Computed values

[r2SCAN ΔSCF] amorphous InGaZnO₄ with a low mass density of 5.24 g cm⁻³, O atom (of a hydroxyl; neighbours Zn at 2.12 Å (which has 4 O), In at 2.25 Å (5 O), In at 2.40 Å (6 O); H at 0.970 Å; 0.97 Å from the defect) at interstitial H (charge +1; as a hydroxyl; nearest metals In at 2.8 Å, Zn at 2.9 Å, In at 3.0 Å, Zn at 3.0 Å and In at 3.1 Å) (remark: a learned potential made the glass; includes a lasting rearrangement of the glass; without the cell's charged background, about 0.2 eV higher per unit of positive charge): O 1s BE shift vs. mean O BE of the defect-free film = 0.66 eV
[DFT-r2SCAN] doubly H-occupied O vacancy in amorphous gallium zinc oxide (Ga/Zn = 1/2) (remark: a learned potential made the glass; not checked against measurements): std. dev. of ΔE_r per H over sites, vacancy filled from H₂ gas, charge 0 when empty and 0 when filled, Fermi level at the conduction band minimum = 0.26 eV, std. dev. of ΔE_r per H over sites, vacancy filled from H₂ gas, charge +2 when empty and 0 when filled, Fermi level at the conduction band minimum = 0.30 eV
[scalar-relativistic r2SCAN] isolated Se⁰–Xe⁰ atom pair, sign convention: + for a positive Xe end, state: lowest found: dipole moment at R = 0.7 Å = -0.81 D, dipole moment at R = 0.8 Å = -0.37 D, dipole moment at R = 0.9 Å = 0.23 D, dipole moment at R = 1 Å = 0.58 D, dipole moment at R = 1.1 Å = 0.71 D, dipole moment at R = 1.2 Å = 0.81 D
[ωB97M-V/C-PCM//B3LYP-D4] the aqueous cleavage of the Si-C bond of Si(CH2SiH3)(OH)2-CH2SiH3 (a cluster model of SiC or SiCO) by acid hydrolysis with H3O⁺, 3 further explicit waters, etchant at 1 mol/L, direct path with no adduct (remark: this method missed its lab check; the change with temperature is unreliable; a lower path may exist; probably too high, as the hydronium must stay beside the bond): log₁₀(k_TST/s⁻¹) per bond (80 °C, [etchant] = 1 M) = -11.5, log₁₀(k_TST/s⁻¹) per bond (160 °C, [etchant] = 1 M) = -8.9
[r2SCAN + Landauer transport] Ta at the Σ11 (113)[11̄0] symmetric tilt grain boundary in fcc Rh, on Rh sites, solute coverage 2.78 atoms/nm² (remark: this method missed its lab check on pure metals' clean boundaries; the solute hardly binds there; the solute's site lies off the boundary plane; may not be converged): Δγ_GB (specific resistance change from the clean GB) = 0.11 fΩ m², RA product = 0.304 fΩ m², average electron reflection coefficient = 41.8 %, Landauer conductance per unit area = 1.375 ×10¹⁵ S/m²
[PBEsol ΔSCF on r2SCAN+rVV10 geometries] amorphous Al₂O₃ with a surface OH density of 7.2 nm⁻², Hf atom (bonded to 4 F, and to 3 O of the surface) of intact adsorbed HfF4, adsorption density 0.90 nm⁻² (remark: not checked against measurements; one small patch, and a learned potential made the glass; the surface is metastable, as it has a lower form; a bond of the surface opens; less sure for a transition metal in a compound): XPS chemical shift of Hf 4f7/2 vs. Hf bonded to 4 F in HfF₄(g) = -3.21 eV
[PBE0-D3(BJ)/SMD//B3LYP-D4 with 12 explicit outer waters] aqueous equilibrium [SiO(OH)3]⁻ + C2H5NO2 ⇌ [Si(C2H4NO2)(OH)4]⁻, ligand, in any protonation state: glycinate (remark: not checked against measurements, and ωB97M-V/SMD's mean absolute error on binding constants is 1.8 log units): decimal logarithm of the equilibrium constant K at 25 °C = -8.3
[transition-state theory on rev-vdW-DF2//r2SCAN+rVV10] bare W(110) slab, reaction HfCp(NMe2)3 → Hf(C5H5)(NMe2)2* + NMe2* (HfCp(NMe2)3 = (cyclopentadienyl)tris(dimethylamido)hafnium) at a full inhibitor layer of trimethoxy(phenyl)silane (bound by SiPh(OMe)3 → SiC9H13O3* + ½ H2; 1.3 per nm²), 1.48 nm² slab cell, gas phase at 10 Pa (remark: not checked against measurements; from a constrained structure, not a true saddle; with estimated vibrations): lg(k/s⁻¹) for the reaction starting from the adsorbed state, 250 °C = -25.5
[B3LYP-D4/C-PCM with no outer waters] [Sb(NH₂OH)(OH)₃](aq), seesaw, singlet, ligand bound by 1 amine N, protonated at O on N; ligand, in any protonation state: hydroxylamine: length of the O–H bond to the most positive H atom = 0.972 angstrom, zero-point energy = 212.1 kJ mol⁻¹, CN of Sb = 4
[harmonic transition-state theory on rev-vdW-DF2] CNH₂* → NH₂* + C* on Si-terminated CoSi₂(111) (remark: this method missed its lab check on barriers; the surface itself rearranges): common logarithm of the rate constant of the back reaction in s⁻¹ per site, at 300 °C and unit coverages = 3.0
[DFT-r2SCAN] Al in hcp Ru at the symmetric tilt grain boundary with boundary plane (101̄2) and rotation axis [12̄10], one solute per 0.69 nm² of boundary area (remark: not checked against measurements): solute energy at the fracture surface, left in place after cleavage, relative to substitutional solution in bulk Ru (negative = segregates) = -0.85 eV
[RPBE//rev-vdW-DF2] rock-salt TaC in Fm3̄m, no. 225 (remark: not checked against measurements): E_form = -0.57 eV per atom [observed: formation enthalpy = -34.6 kcal/mol (298 K)]